Calculated properties

* a-HfO2 (6.7 OH/nm²), inhibitor layer of (dimethylamino)dimethyl(octyl)silane (bound by SiMe2(nOct)(NMe2) + H* → SiC10H23* + C2H7N), supercell area 1.19 nm², surface density 0.8 molecules per nm²: r²SCAN+rVV10 (remark: one patch of a glass that a learned potential made; sensitive to the site; this layer may not form) highest occupied state of the slab referenced to the vacuum level -5.76 eV, vacuum-referenced conduction band minimum (CBM) of the slab -1.46 eV